Computed values

(100)-oriented Si0.5Ge0.5 with a 2×1 surface whose dimer atoms each carry one F, etch step (*Ge)(*GeF)(*Si)SiF + HF(g) → (*Ge)(*GeF)SiF2 + *SiH (HF breaking the Si-Si back bond), at the Si that starts bonded to F at 1.59, Si at 2.35, Ge at 2.39 and Ge at 2.47 Å, whose 2.35 Å bond breaks, 1.22 nm² cell
functional: r²SCAN+rVV10
remark: one random arrangement of the alloy
change in the slab's outward dipole per simulation cell on going from the unreacted surface to the saddle point: 0.08 e Å
TS Hirshfeld charge (reacting F atom): -0.04 e
TS Hirshfeld charge (reacting H atom): 0.11 e
outward supercell dipole with surface-bound products minus that of the starting surface: 0.01 e Å